Simulation summary

We ran PBEsol on VPtS4 (space group P2/m) (at 6 GPa) and found that its magnetic moment is 0.18 μB per atom. When PdNi$_{2}$ (space group C2/c) is calculated with PBE, the magnetic moment is 0.56 μB per atom. We ran PBEsol on CrMoO$_{6}$ (space group P4/mmm) and found that its magnetic moment is 0.04 μB per atom. We ran PBE+U on ilmenite-type MnGeO3 (space group R-3) and found that its magnetic moment is 0.00 μB per atom.